Computed values

monoclinic NiWO4, +1.5% uniaxial strain along [001] | r2SCAN meta-GGA | CBM effective mass 0.93 m_e
Zr2V2WRe (C2/m), +1.5% shear strain between [010] and [100] | PW91 | computed Eg 0.00 eV
tetragonal barium hafnium vanadium oxide Ba2HfVO6 (P4/mmm) | SevenNet-l3i5 (machine-learned potential) | C44 85.74 GPa
Ba3ZnP2S (P4/mmm) | DFT (PBEsol) (remark: doubtful: it includes the strain energy of another functional's geometry) | formation energy from the elements -1.17 eV atom⁻¹
trigonal Mg1 Pb2 S2 Se1 (P-3m1), +3% biaxial strain in the (0001) plane | SevenNet-l3i5 (machine-learned potential) | lowest Γ-point phonon frequency excluding acoustic modes (imaginary reported as negative) 37.91 cm^-1
orthorhombic ruthenium cobalt nickel silicide RuCo2Ni3Si3 (Amm2) | DFT (PBEsol) | density of states within about 0.2 eV of the Fermi energy 0.724 states/eV per atom
orthorhombic zirconium titanium nitride Zr3TiN2 (Imma), Imm2 order | PET-MAD-S 1.6 (machine-learned potential) | configurational energy (Amm2 ordering taken as zero) 4.782 meV atom⁻¹
monoclinic scandium gallium aluminum nitride ScGaAl2N4 (Pm) | MACE-MPA-0 (machine-learned potential) | K0 158 GPa
tetragonal Bi2 Ga4 P1 Sb1 (I-42m) | HSE06 hybrid DFT | computed Eg 0.00 eV
MoGa2 (P63/mmc) | PET-MAD-S 1.6 (machine-learned potential) | cell volume per atom 16.5 Å³ per atom
rhombohedral lithium iron platinum oxide Li3Fe3PtO8 (R-3m) | PET-OMat-S (machine-learned potential) (remark: not the ground state) | lowest Γ-point phonon frequency excluding acoustic modes (imaginary reported as negative) 99.27 cm^-1
NiZn (P-6m2) | DFT (PBEsol) | DOS at the Fermi level 0.713 states/eV per atom
tetragonal scandium niobium sulfide ScNbS4 (I-4) | DFT (PBEsol) | CBM effective mass 1.55 m_e
1T-TiSe2, +1.6% biaxial strain in the (0001) plane, other dimensions held | rev-vdW-DF2 | density of states within about 0.2 eV of the Fermi energy 0.298 states/eV per atom | average Fermi velocity 3.504 10⁵ m/s | energy relative to the unstrained structure 4.139 meV atom⁻¹ | average in-plane stress (tensile positive) 2.125 GPa
Pt2MnGa (Fm-3m), on the lattice of Ni2MnGa | DFT (PBEsol) | net magnetic moment μ 0.93 μB/atom
trigonal Ge2 Si3 Sn1 (P3m1), +3.6% biaxial strain in the (0001) plane | WC | computed Eg 0.00 eV
trigonal RuCuCo intermetallic (P3m1) | DFT (PBEsol) | mass per unit volume 10.38 g/cm^3 | mean distance to the closest neighbouring atom 2.498 Å | cell length a 2.576 Å | lattice constant c 12.44 Å | mean distance between the copper site and the 12 closest atoms 2.580 Å
trigonal barium strontium magnesium antimonide BaSrMg4Sb4 (P-3m1) | GLLB-SC | direction-averaged hole mass mh (harmonic mean) 0.284 m_e
cubic SrTiO3 | rigid-ion Morse (force field) | longitudinal wave speed cL in a polycrystal 7.676 km s⁻¹ | polycrystalline shear wave velocity 4.368 km s⁻¹ | θD from elastic constants 630.2 K; vs experiment: longitudinal speed of sound 8.03 km/s (perovskite, isotropic aggregate), transverse speed of sound 4.77 km/s (perovskite, isotropic aggregate), Debye temperature 433 K (oxygen-deficient, n-type)
Ca2In2O5 (Ima2), -1% biaxial strain in the (001) plane | MACE-MPA-0 (machine-learned potential) | cell volume per atom 14.5 Å³ per atom
stannite-type Cu2ZnGeTe4, +3% uniaxial strain along [001], other dimensions held | PET-OMat-S (machine-learned potential) (remark: without LO-TO splitting) | maximum zone-center phonon frequency (no LO-TO splitting) 205 cm^-1
cubic Mo7W intermetallic (Im-3m), -1% uniaxial strain along [001] | DFT (PBEsol) | cell volume per atom 15.3 Å³ per atom
hexagonal magnesium zinc oxide MgZnO2 (P-6m2) | GW (G₀W₀@PBEsol) | computed Eg 3.03 eV; vs experiment: Mg0.5Zn0.5O (alloy): band gap 4.5 eV (film, metastable solid solution)
rhombohedral indium gallium telluride InGaTe2 (R3m) | MACE-MPA-0+D3(BJ) (machine-learned potential) | formation energy from the elements -0.31 eV atom⁻¹